First-principles data

Within DFT (r2SCAN), the Co_i defect in 4H-silicon carbide (#186) (spin state with total moment 1 μB for defect charge 0 and 0 μB for defect charge -1) (remark: one charge is never the lowest (negative U); such values missed their lab check) is found to have an emission width at 0 K (electron capture at charge 0) of 0.35 eV and an emission width at 0 K (hole capture at charge -1) of 0.36 eV. Within transition-state theory on ωB97M(2)//PBE0-D3(BJ) with Lindemann falloff, the gas-phase reaction CH3CH(CH3)NHCCH → CH3CHCH2 + CHCNH2 (remark: the same calculation in ωB97M-V missed its lab check on main-group rates) is found to have a log10 of the rate constant in s⁻¹ (300 °C, in 100 Pa of N2) of -12.7. Reacted XeF2 (split into Xe (on Zr) and 2 × F (on Zr)) on clean monoclinic ZrO2(-111) surface (at a coverage of 0.75/nm²) was studied in r2SCAN on r2SCAN+rVV10 geometries (remark: other products may be lower), where its shift of the vacuum level by the adsorbate (relative to the adsorbate-free surface) equals 0.38 eV. Within DD-RSH-CAM, interstitial K in anatase TiO2 (I41/amd) is found to have a distance from the K atom to its nearest neighbour, O (charge +1) of 2.27 Å and a distance from the K atom to its nearest neighbour, O (charge 0) of 2.28 Å. Within detailed balance with unit sticking on r2SCAN+rVV10//rev-vdW-DF2, cyclo[C(CCH)CHCHCHCHCH] adsorbed on Mo(110) (remark: the same calculation in rev-vdW-DF2 missed its lab check on binding energies) is found to have a log10 of the desorption rate constant in s⁻¹ (200 °C) of -46.3, a log10 of the desorption rate constant in s⁻¹ (300 °C) of -34.8 and a log10 of the desorption rate constant in s⁻¹ (400 °C) of -26.8. the aqueous oxidation of the Ge-Sn bond of GeF3-SnH3 (a cluster model of GeSn) by peracetic acid (3 further explicit waters, etchant at 1 mol/L, multistep oxidation) was studied in PBE0-D3(BJ)/SMD//B3LYP-D4 (remark: this method missed its lab check), where its Gibbs energy of the reactant complex relative to the separated reactants (25 °C) equals 29.4 kJ/mol, its Gibbs energy of the first intermediate relative to the separated reactants (with the bond whole, 25 °C) equals 28.0 kJ/mol, its Gibbs energy of the second transition state relative to the separated reactants (Sn-O forms, Ge-Sn breaks and H transfer, 25 °C) equals 74.2 kJ/mol, its Gibbs energy of the second intermediate relative to the separated reactants (with the bond broken and nothing in its place, 25 °C) equals 37.5 kJ/mol, its Gibbs energy of the third transition state relative to the separated reactants (H transfer, 25 °C) equals 71.6 kJ/mol and its Gibbs energy of the third intermediate relative to the separated reactants (with the bond broken and nothing in its place, 25 °C) equals 33.3 kJ/mol. Within LC-ωPBE-D3(BJ)/SMD//B3LYP-D4, Si(OH)3–OSi(OH)3 + H2O (aqueous Si–O cleavage assisted by H2SO4, SiO2 cluster model) (associative route in 1 M pre-associated etchant with 3 extra explicit solvent waters) (remark: this method missed its lab check; in ωB97M-V/SMD it lies below a neighboring minimum, so is no barrier from that side) is found to have a Gibbs energy of the first transition state relative to the separated reactants (Si-O forms, 25 °C) of 56.3 kJ/mol. Tetrakis(dimethylamido)hafnium adsorbed on a full inhibitor layer of (diethylamino)trimethylsilane (bound by SiMe3(NEt2) → SiC7H18N* + ½ H2; 2.0 per nm²), less one molecule per cell, on bare tungsten(110) (surface cell area 1.48 nm²) was studied in transition-state theory on rev-vdW-DF2//r2SCAN+rVV10 (remark: not checked against measurements; with estimated vibrations), where its Arrhenius activation energy of molecular desorption (250 °C) equals 1.40 eV, its log10 of the rate constant of molecular desorption in s⁻¹ (150 °C) equals 7.0, its log10 of the rate constant of molecular desorption in s⁻¹ (250 °C) equals 10.2 and its log10 of the rate constant of molecular desorption in s⁻¹ (350 °C) equals 12.3. Within r2SCAN+rVV10, tetragonal (P42/nmc) ZrO2 with Ca on 3.12% of the cation sites and compensating vacancies on 1.56% of the O sites (clamped to the polar phase's (001) plane at -1% biaxial strain, in its own lowest orientation, one quasi-random Zr31CaO63 cell) is found to have a mean Born effective charge of Ca of 2.55 e, a mean Born effective charge of Zr of 5.42 e and a mean Born effective charge of O of -2.71 e. P on Si's site next to interstitial H in beta-Si3N4 (P63/m) (net spin 0 μB at charge +2 and 1 μB at charge +1, in a metastable form at charge +2) was studied in DFT (r2SCAN) (remark: a lower electronic state was found; it has rearranged away from the named sites; one charge is never the lowest (negative U); the pair isn't bound at some charges; such values missed their lab check), where its relaxation energy (charge +2, from the geometry of charge +1) equals 3.86 eV. Within scalar-relativistic MP2, the Na–Ge pair (neutral atoms, isolated) (lowest-lying state found, central collision (b = 0), energy in the centre-of-mass frame) (remark: not checked against measurements) is found to have a distance of closest approach (at 1000 eV) of 0.4436 Å and a distance of closest approach (at 3000 eV) of 0.2922 Å. a bilayer of WSSe (Se-W-S from the bottom) on WSSe (S-W-Se from the bottom) in AbA BcB stacking (sites lettered from the bottom, anions in capitals) was studied in rev-vdW-DF2 with spin-orbit coupling (remark: not checked against measurements), where its valence band maximum relative to the vacuum above (at K) equals -5.792 eV, its share of the valence band maximum on layer 1 from the bottom equals 1 %, its share of the valence band maximum on layer 2 from the bottom equals 99 %, its conduction band minimum relative to the vacuum above (at 0.55 of the way from Γ to K) equals -4.567 eV, its share of the conduction band minimum on layer 1 from the bottom equals 58 % and its share of the conduction band minimum on layer 2 from the bottom equals 42 %. The etch step *Pt + *Br → PtBr(g) (the Pt is an adatom, and takes Br from the terrace) on Pt(111) whose terrace holds 0.9 Br atoms per nm² (1.07 nm² supercell) was studied in RPBE//r2SCAN+rVV10 (remark: not checked against measurements; another form of the site takes a further ligand with no barrier; its electronic state is in doubt), where its reaction energy (to the adsorbed products, before desorption) equals -0.53 eV. Within r2SCAN+rVV10, the reaction Si-H + NH3 → Si-NH2 + H2 of one molecule with one Si-H bond in amorphous SiN:H network in which H makes up 20% of the atoms (Si44N62H26 cell) (single site chosen for low TS energy, bond length: 1.48 Å, attacked Si coordination: H 1.48 Å, N 1.78 Å, N 1.81 Å, N 1.82 Å, leaving H coordination: 1 Si) (remark: the glass is a bond-switching model) is found to have a zero-point correction to the energy of the molecule beside the bond before it reacts (relative to the free gas and the empty glass) of 0.07 eV, a zero-point correction to the transition-state energy (relative to the free gas and the empty glass) of 0.00 eV and a zero-point correction to the reaction energy (from the free gas and the empty glass, with the by-product removed to the gas) of -0.17 eV. Within scalar-relativistic ωB97M-V, the Co–Cs pair (neutral atoms, isolated) (lowest-lying state found, central collision (b = 0), energy in the centre-of-mass frame) (remark: not checked against measurements) is found to have a distance of closest approach (at 1 eV) of 2.092 Å, a distance of closest approach (at 3 eV) of 1.868 Å, a distance of closest approach (at 10 eV) of 1.598 Å, a distance of closest approach (at 30 eV) of 1.353 Å, a distance of closest approach (at 100 eV) of 1.089 Å and a distance of closest approach (at 300 eV) of 0.865 Å. Within PBEsol on rescaled r2SCAN geometries, a freestanding (100) thin film (t = 1.24 nm) of cobalt disilicide (#225) (9 atomic layers thick, Si-terminated top and bottom, top side covered with 7.1 ordered N adatoms per nm², current in the [001] direction at 300 K) (remark: not checked against measurements) is found to have a ballistic conductance per width (Fermi level shifted by -0.2 eV) of 10.5 G₀/nm, a ballistic conductance per width (Fermi level shifted by -0.1 eV) of 9.83 G₀/nm, a ballistic conductance per width (Fermi level shifted by +0.1 eV) of 9.48 G₀/nm and a ballistic conductance per width (Fermi level shifted by +0.2 eV) of 9.25 G₀/nm. The reaction Mg* + Cl* + Hacnac(g) → Mg(acnac)* + HCl(g) (acnac = 4-iminopent-2-en-2-olate) at a top Mg atom (originally bonded to 5 Cl) on MgCl2 surface with (10-14) orientation (1.56 nm² supercell) was studied in r2SCAN+rVV10 (remark: not checked against measurements), where its reaction energy of the ligand's uptake equals 0.09 eV. Within ωB97X-D3(BJ), gaseous PbOF⁺ (singlet, cation of: fluorooxolead) (remark: a ground state's spin is unsure) is found to have a zero-point energy of 0.105 eV. the first transition state in the aqueous cleavage of the Si-O bond of SiF-O at a corner of the cage Si4O6, whose other corners bear H (a cluster model of SiO2) by acid hydrolysis with H3O⁺ (3 further explicit waters, etchant at 1 mol/L, associative path; at this point: Si-O forms and H transfer) was studied in B3LYP-D4/C-PCM, where its Si-O distance (bond to the leaving group) equals 1.651 Å, its magnitude of the imaginary frequency equals 88 cm-1, its Si-O distance (forming bond) equals 2.327 Å and its angle between the forming bond and the bond to the leaving group equals 80 degrees. Within B2GP-PLYP-D3(BJ)//ωB97X-D3(BJ), the gas-phase ion-pair formation e⁻ + MeCpH → C5H5⁺ (SMILES [C]1=CC=CC1) + CH3⁻ + e⁻ (parent molecule: 1-methylcyclopentadiene) (remark: not checked against measurements; a ground state's spin is unsure) is found to have a thermochemical threshold energy at 0 K of 12.88 eV. Within hybrid DFT (HSE06), v_S-v_S in zinc-blende ZnS (#216) (global-minimum configuration found for each charge state) (remark: it may have changed its form; not checked against measurements) is found to have a transition level above the valence band top at a hydrostatic volume change of -1.5% (0/-2) of 2.889 eV, a transition level above the valence band top at -2% biaxial strain in the (001) plane in the most favourable orientation (0/-2) of 2.783 eV, a transition level above the valence band top at +2% biaxial strain in the (001) plane in the most favourable orientation (0/-2) of 2.828 eV and a transition level above the valence band top at -1% strain under uniaxial stress along [110] in the most favourable orientation (0/-2) of 2.886 eV. Within r2SCAN+rVV10, the reaction SiHSiH3(g) + H* → SiH2(SiH3)* (insertion in a surface bond) at a surface Ge atom on H-covered Ge(111) (1.25 nm² cell) (remark: not checked against measurements; no saddle was found) is found to have an activation barrier (from the start of the path) of 0.00 eV. The etch step (*Si)(*SiH)2SiH + HF(g) + H2O(g) → (*Si)(*SiH)2SiF + H2(g) + H2O(g) (HF replacing H, with H2O as the proton's relay) on hydrogen-terminated silicon (110) with one Si-H bond per top-layer atom (cell area 1.25 nm²) was studied in RPBE//r2SCAN+rVV10 (remark: r2SCAN+rVV10 missed its lab check on barriers), where its activation barrier (from the adsorbed state) equals 1.48 eV, its transition-state energy (relative to the separated reactants) equals 1.22 eV and its reverse barrier (from the adsorbed products) equals 2.08 eV. Within ωB97M-V//ωB97X-D3(BJ), the gas-phase dissociative electron attachment e⁻ + BH2(SMe) → BH2⁻ + SMe (remark: not checked against measurements; a ground state's spin is unsure) is found to have a thermochemical threshold energy at 0 K of 4.54 eV. Within ωB97M-V/SMD//B3LYP-D4, the aqueous cleavage of the Sn-O bond of Sn(OH)3-OIn(OH)2(H2O) (a cluster model of an oxide of In, Ga, Zn or Sn, such as IGZO or ITO) by oxalic acid (pathway with the entering group first bound to the metal, at 1 M etchant with 3 more explicit waters) (remark: this method missed its lab check; the change with temperature is unreliable; the metal has fewer neighbors than in many solids, so may react far more easily than its film; the metal may hold too few waters; ωB97M-V's barriers on metals are below measured ones; forms with a further bridge, which can be much lower, were left out) is found to have a Gibbs energy barrier at 80 °C (largest rise from the reactants or any minimum reached first) of 65.6 kJ/mol and a log10 of the Eyring rate per bond in s⁻¹ (80 °C, 1 mol/L of etchant) of 3.2. Within hybrid DFT (HSE06), Mo2SbS2 (#11) (r2SCAN-optimized geometry with lattice parameters b < a < c) is found to have a product ρλ of resistivity and mean free path (constant mean free path, from the conductivity's mean over directions) of 29.3 ×10⁻¹⁶ Ω m². Within DFT (PBEsol), substitutional Cu on Sc sites at the Al3Sc(111)/TiN(111) interface (N-terminated TiN) (1 solute per 0.87 nm², 1:4 surface unit cell match, twist angle 0°, TiN strain -3.4% and -3.4%) (remark: the same calculation in r2SCAN missed its lab check; an idealized interface, with no sites tried inside the TiN; the conductor would break within itself first) is found to have a Rice-Wang change in the work of separation per solute atom (negative if embrittling) (solute on the Al3Sc fracture surface) of -0.06 eV. A freestanding (100) thin film (t = 2.19 nm) of PtAl (#198) (thickness 18 atomic layers, two mixed Al/Pt surfaces, each cut 0.92 Å above the underlying Al/Pt layer) was studied in RPBE on rescaled r2SCAN geometries (remark: not checked against measurements), where its excess energy over the bulk crystal (0 K) equals 0.103 eV/atom and its excess energy per nominal surface area (0 K) equals 1.22 J/m². Within PBE0-D3(BJ)//ωB97X-D3(BJ), gaseous AsOBr3 (name: tribromooxoarsenic) (remark: not checked against measurements) is found to have a vertical ionization energy of 10.62 eV, an adiabatic ionization energy of 10.03 eV, a vertical electron affinity of 2.10 eV, an adiabatic electron affinity of 3.21 eV and an anion vertical detachment energy of 3.97 eV. Within B2GP-PLYP-D3(BJ)//ωB97X-D3(BJ), the formation of the SnH3⁺/OH⁻ ion pair in electron collisions with free SnH3(OH) molecules (remark: not checked against measurements) is found to have a thermochemical threshold energy at 0 K of 9.66 eV. Within r2SCAN+rVV10, the antipolar Pbca phase of Hf0.5Zr0.5O2 with Y substituted on 6.25% of the cation sites and 1.56% of the O sites vacant for charge compensation (εxx = εyy = 0% referred to the polar phase's (001) plane, this phase's own lowest-energy orientation, one SQS realization, Hf15Zr15Y2O63) (remark: not checked against measurements) is found to have a shortest edge of the pseudocubic cell of 5.055 Å, a middle edge of the pseudocubic cell of 5.081 Å and a longest edge of the pseudocubic cell of 5.262 Å. Within transition-state theory on PBEsol with r2SCAN+rVV10's prefactor, one Ta adatom at the triangular-microfaceted B step of the Cu(111) surface (remark: the same calculation in r2SCAN+rVV10 missed its lab check on barriers; the adatom is metastable, as it's lower once it enters or rearranges the surface; functionals disagree on its spin) is found to have a rate per path of descending the step by a hop (25 °C) of 5.1e-08 s⁻¹, a rate per path of descending the step by a hop (100 °C) of 0.00041 s⁻¹, a rate per path of descending the step by a hop (250 °C) of 12 s⁻¹ and a rate per path of descending the step by a hop (400 °C) of 3600 s⁻¹.